compound	space group	case	functional	remark	result
unmodified aluminum (111)	-	ordered monolayer of the sulfonic acid C12H26O3S (R-SO3H → RSO3* + ½ H2, R = dodecyl), 3.63 molecules per nm², 1 per cell	BEEF-vdW on rev-vdW-DF2 geometries	not checked against measurements	work function of the uncoated surface 4.28 eV
second transition state for Si–N bond breaking in aqueous silicon nitride etching by H2O with the aid of NH<sub>3</sub> (cluster model Si(OH)<sub>2</sub>F-NHSiH<sub>3</sub>)	-	3 further explicit waters, etchant at 1 mol/L, associative path; at this point: H transfer	ωB97M-V/SMD//B3LYP-D4	-	Si-N Wiberg bond order (bond to the leaving group) 0.52; intrinsic atomic orbital charge on the central Si 1.88 e; intrinsic atomic orbital charge on the leaving N -1.07 e
isolated slab with 6 metal-atom layers built from bulk ferroelectric Pca21 ZrO<sub>2</sub> in the (001) orientation	-	polar axis c, with 1 H2O taken up on each face per 27 Å² cell, faces named by its polarization as cut	r²SCAN+rVV10	this method missed its lab check; the film left that phase as it relaxed, and what it became depends on the search; rough, as the bare film leaves this phase	energy change from the bare film (per H2O taken up, negative if favorable) -1.805 eV
antimony adatom on free-standing single-layer 1T-ZrS<sub>2</sub>	-	-	rev-vdW-DF2	a further charge may be stable	most stable charge with Fermi level in mid gap 1 e
Al(CH<sub>3</sub>)<sub>2</sub>ClI(ads) → Al(CH<sub>3</sub>)<sub>2</sub>I(ads) + Cl(ads) on Al/Cu-terminated θ-CuAl<sub>2</sub>(101)	-	-	harmonic transition-state theory on RPBE//rev-vdW-DF2	-	log10 of the forward rate constant in s⁻¹ (200 °C) 8.5; log10 of the forward rate constant in s⁻¹ (300 °C) 9.2; log10 of the forward rate constant in s⁻¹ (400 °C) 9.6
a-GaZnO (Ga:Zn = 1:5)	-	Zn atom (bonded to 4 O; 3.67 Å from the defect) at an O vacancy holding two H (charge 0; as two H on metals; the missing O was bonded to 4 Zn; nearest metals Zn at 2.0 Å, Zn at 2.1 Å, Zn at 2.4 Å, Zn at 2.8 Å and Zn at 2.9 Å)	r2SCAN	such values missed their lab check; a learned potential made the glass; includes a lasting rearrangement of the glass	quadrupole coupling C_Q of ⁶⁷Zn 20.2 MHz; field-gradient asymmetry η 0.60
boron nitride	F-43m, No. 216	(V<sub>B</sub>–S<sub>N</sub>) defect complex, charge -1, spin 1/2, about C3v symmetry, nucleus: B with 3 N at 1.54 to 1.57 Å and 1 S at 1.84 Å, 1.84 Å from the atom with the most spin, mean of 3 alike	r²SCAN on HSE06 geometries	-	quadrupole coupling eQVzz/h of ¹¹B -0.31 MHz; net spin on the atom (in its Voronoi cell) 0.012 electrons
Cl/NH-terminated β-Si<sub>3</sub>N<sub>4</sub>(0001) (6.0 Cl/nm², 6.0 NH/nm²)	-	etch step (*N)2(*NH)SiCl + HF(g) + HF(g) → (*N)(*NH)SiClF + *NH + HF(g) (HF breaking the Si-N back bond (to *N), with a second HF as the proton's relay), 1.50 nm² cell	rev-vdW-DF2//r²SCAN+rVV10	not checked against measurements	co-adsorption energy of both molecules before reaction (negative if bound) -0.52 eV; reaction energy (from the separated reactants to the separated products) 0.33 eV; reaction energy (from the separated reactants to the separated products, at the best site found) 0.03 eV; reaction energy (from the separated reactants to the adsorbed products, before desorption) 0.12 eV
gaseous Br2	-	name: bromine	binary-encounter-Bethe (BEB) theory on G0W0 levels//ωB97X-D3(BJ)	not checked against measurements	total electron-impact ionization cross section at 12 eV 0.429 Å²; total electron-impact ionization cross section at 15 eV 1.73 Å²; total electron-impact ionization cross section at 20 eV 3.97 Å²; total electron-impact ionization cross section at 30 eV 6.59 Å²; total electron-impact ionization cross section at 50 eV 8.34 Å²; total electron-impact ionization cross section at 70 eV 8.42 Å²
2H-molybdenum diselenide	-	Ca<sub>Mo</sub>	DD-RSH-CAM	a further charge may be stable	highest stable charge 0.00 e
anatase (titania)	-	Bi<sub>Ti</sub>, net spin 1 μB at charge 0 and 0 μB at charge -1	r2SCAN	one charge is never the lowest (negative U); the host also self-traps holes; such energies were too low in their lab check	vertical emission energy if radiative (hole capture at charge -1) 0.92 eV; vertical photoionization energy (hole release from charge 0) 2.47 eV
aluminum nitride	P6<sub>3</sub>mc, No. 186	S replacing N at a screw-type threading dislocation with a c-type Burgers vector, Burgers vector [0001], line along [0001], lowest core structure found, one defect per 10.0 Å of line	HSE06 on r²SCAN geometries	not checked against measurements	most stable charge state (at the core, Fermi level at mid-gap) 1 e; most stable charge state (in the bulk, Fermi level at mid-gap) 1 e; transition level above the bulk valence band (+1/0, at the core) 3.77 eV